DFT results

crystal & space group & system & method & remark & result \\
\hline
Fe$_3$Ge$_4$(3 1 $\bar{2}$) surface & C2/m, no. 12 & Ge-terminated, with Fe beneath & r2SCAN & - & mean of the two principal surface stresses (tension positive) 0.2 N/m \\
corundum (Al$_2$O$_3$) & - & complex formed by substitutional Ga on the Al site and substitutional Ti on the Al site (GaAl–TiAl) & r2SCAN & - & ΔE relative to the closest pair (lowest found, q = +1, d = 3.85 Å) 0.05 eV \\
Suzuki phase Na$_6$CdCl$_8$ & - & substitutional In on the Cd site (InCd), optimal growth conditions for forming the defect & r²SCAN with HSE06 band edges & further charges may be stable & formation energy with the Fermi level at midgap -0.24 eV \\
Rb$_2$PbO$_3$ & Pnma, no. 62 & substitutional Al on the Pb site (AlPb) & r²SCAN with HSE06 band edges & - & emission linewidth at room temperature for hole capture by the -1 charge state 0.52 eV \\
RhCuGa$_2$(0 0 1) surface & Cmme, no. 67 & terminated by a half-occupied layer of Cu, with Ga beneath & r2SCAN & - & surface formation energy 1.54 J m⁻² \\
Mg$_3$V$_2$O$_8$ & R$\bar{3}$m, no. 166 & substitutional F on the O site ($\mathrm{F_{O}}$), Wyckoff position 18h (0.15, 0.85, 0.58) & r²SCAN with HSE06 band edges & - & unpaired-electron count n$_{unp}$ at a net charge of +1 0.00; unpaired-electron count n$_{unp}$ at a net charge of 0 1 \\
stannite Ag$_2$ZnSnS$_4$ & - & substitutional Li on the Zn site (LiZn) & r²SCAN with HSE06 band edges & - & (-1/0) level relative to the valence band maximum 0.10 eV; (-1/0) level's depth below the conduction band minimum 1.24 eV \\
BaIn$_2$O$_4$ & P2$_1$/m, no. 11 & O monovacancy (VO), Wyck. 2e, frac. coords [0.64, 0.25, 0.07] & HSE06 & further charges may be stable & (+1/+2) level relative to the valence band maximum 2.72 eV; (+1/+2) level's depth below the conduction band minimum 0.99 eV; (0/+1) level relative to the valence band maximum 2.84 eV; (0/+1) level's depth below the conduction band minimum 0.86 eV \\
Pr$_2$Tl(0 0 1) surface & Pmmn, no. 59 & Tl-terminated, with Pr beneath & r2SCAN & - & outward shift δz of outer Tl atoms with respect to mid-slab -0.21 Å \\
CaPdF$_4$ & I4/mcm, no. 140 & neutral Pd monovacancy (VPd), in the palladium-rich limit & r2SCAN & - & defect formation enthalpy ΔH$_f$ 2.53 eV \\
ordered Cd$_{0.5}$Zn$_{0.5}$S & Pna2$_1$, no. 33 & substitutional Ni on the Zn site (NiZn), optimal growth conditions for forming the defect & r²SCAN with HSE06 band edges & - & formation energy with the Fermi level at midgap 0.45 eV \\
CaPtSn(1 0 0) surface & Pnma, no. 62 & Ca-terminated, with Sn beneath & r2SCAN & - & surface formation energy 0.99 J m⁻² \\
Y$_4$GeO$_8$(0 1 0) surface & Pnma, no. 62 & O-terminated, with O, Y and Y$_2$GeO$_4$ beneath, from the bulk band edges & HSE06 & - & ionisation energy 6.46 eV \\
1T-HfSe$_2$ & - & - & r²SCAN+rVV10 & - & closest Hf–Se contact distance 2.67 Å \\
Ga4As3P & P-43m & (210) surface, ending in half a plane of As over 2 Ga, from the bulk band edges & HSE06 & - & ionisation energy 5.14 eV \\
ordered Cd$_{0.25}$Zn$_{0.75}$Te & P$\bar{4}$3m, no. 215 & Zn monovacancy (VZn) & HSE06 & - & (-2/-1) level relative to the valence band maximum 0.48 eV; (-2/-1) level's depth below the conduction band minimum 1.56 eV \\
2H-MoSeS & P6$_3$mc, no. 186 & substitutional Ho on the Mo site (HoMo) & r²SCAN+rVV10 with HSE06 band edges & further charges may be stable & ZPL position for electron capture by a center of charge 0 1.08 eV; Franck–Condon relaxation energy on electron trapping by the 0 charge state 0.03 eV; peak photon energy emitted if electron capture by the 0 charge state is radiative 1.04 eV; PL band width W(300 K) for electron capture by the 0 state 0.10 eV \\
Tc$_2$P$_3$(0 0 1) surface & C2/m, no. 12 & TcP-terminated, with P beneath & r2SCAN & - & surface formation energy 1.53 J m⁻² \\
half-Heusler YPdSb & - & - & r²SCAN with HSE06 band edges & - & p-type Fermi-level pinning energy relative to the valence band maximum -1.56 eV; n-type Fermi-level limit below the conduction band edge -0.76 eV \\
Zr3P & P42/n & (001) surface, ending in P (out of ZrP) over Zr (out of ZrP), Zr, Zr, Zr, Zr and ZrP & r2SCAN & - & mean of the two principal surface stresses (tension positive) 2.2 N/m \\
Ag2InGaTe4 & I-4 & (110) surface, ending in Te over AgIn and, on the other side, ending in AgGaTe2 over Te & r²SCAN+rVV10 & - & surface energy averaged over both terminations 0.39 J m⁻²; mean surface stress (f$_{xx}$ + f$_{yy}$)/2 (tension positive) 0.6 N/m \\
BeSnAsP & I2$_1$2$_1$2$_1$, no. 24 & Sn antisite on the Be site (SnBe) & r²SCAN with HSE06 band edges & further charges may be stable & (0/+2) level relative to the valence band maximum 1.17 eV; (0/+2) level's depth below the conduction band minimum 0.20 eV \\
4H-SiC & - & complex formed by substitutional Sc on the Si site and a F interstitial ($\mathrm{Sc_{Si}}$–$\mathrm{F_{i}}$) & r2SCAN & - & pair binding energy (> 0 is attractive) for $\mathrm{Sc_{Si}}$[0] + $\mathrm{F_{i}}$[+1] ⇌ ($\mathrm{Sc_{Si}}$-$\mathrm{F_{i}}$)[+1] 1.38 eV; pair binding energy (> 0 is attractive) for $\mathrm{Sc_{Si}}$[-1] + $\mathrm{F_{i}}$[+1] ⇌ ($\mathrm{Sc_{Si}}$-$\mathrm{F_{i}}$)[0] 1.44 eV; pair binding energy (> 0 is attractive) for $\mathrm{Sc_{Si}}$[-1] + $\mathrm{F_{i}}$[-1] ⇌ ($\mathrm{Sc_{Si}}$-$\mathrm{F_{i}}$)[-2] 0.18 eV \\
La2MgZnSe5 & Cmc21 & (010) surface, ending in Se over Se & r2SCAN & - & surface formation energy 0.51 J m⁻² \\
Na2PdO3 & C2/m & (10-1) surface, ending in O over Na2PdO, from the bulk band edges & HSE06 & - & ionisation energy 5.76 eV \\
bixbyite In$_2$O$_3$ & Ia$\bar{3}$, no. 206 & complex formed by substitutional Zn on the In site and substitutional Zr on the In site (ZnIn–ZrIn) & HSE06 & - & (+1/+2) level relative to the valence band maximum 0.17 eV; (+1/+2) level's depth below the conduction band minimum 2.43 eV; (0/+1) level relative to the valence band maximum 0.51 eV; (0/+1) level's depth below the conduction band minimum 2.09 eV \\
La$_3$AgSiSe$_7$ & P6$_3$, no. 173 & Si monovacancy (VSi) & r²SCAN with HSE06 band edges & - & unpaired-electron count n$_{unp}$ at a net charge of +2 0.00; unpaired-electron count n$_{unp}$ at a net charge of +1 1; unpaired-electron count n$_{unp}$ at a net charge of 0 0.00; unpaired-electron count n$_{unp}$ at a net charge of -2 0.00; unpaired-electron count n$_{unp}$ at a net charge of -4 0.00 \\
SrTiO$_3$ & R$\bar{3}$c, no. 167 & Ti antisite on the Sr site (TiSr) & r²SCAN with HSE06 band edges & further charges may be stable; By its imaginary polar vibration the perfect crystal would distort at 0 K, and these numbers are for the undistorted form & emission linewidth at room temperature for hole capture by the +1 charge state 0.60 eV \\
β-Ga$_2$O$_3$ & - & complex formed by substitutional Ge on the Ga site and substitutional Hf on the Ga site (GeGa–HfGa) & HSE06 & - & pair binding energy (> 0 is attractive) for Fermi level at the host's own trapped hole's level -0.32 eV; pair binding energy (> 0 is attractive) for E$_F$ at midgap -0.32 eV; pair binding energy (> 0 is attractive) for E$_F$ at the CBM -0.32 eV; pair binding energy (> 0 is attractive) for neutral pair from neutral constituents -0.32 eV \\
bixbyite Sc$_2$O$_3$ & - & substitutional Zr on the Sc site (ZrSc) & PBE0 & - & (-1/+1) level relative to the valence band maximum 5.60 eV \\
MoO$_3$ & Pna2$_1$, no. 33 & Mo monovacancy (VMo) & r²SCAN with HSE06 band edges & further charges may be stable & unpaired-electron count n$_{unp}$ at a net charge of +2 0.00; unpaired-electron count n$_{unp}$ at a net charge of +1 1; unpaired-electron count n$_{unp}$ at a net charge of 0 0.00; unpaired-electron count n$_{unp}$ at a net charge of -2 2; unpaired-electron count n$_{unp}$ at a net charge of -6 0.00 \\
GaAl3P4 & P-43m & neutral P vacancy, P-rich & r2SCAN & - & E$_f$ (unrelaxed) 4.76 eV; variation of the total magnetic moment 1 μ_B \\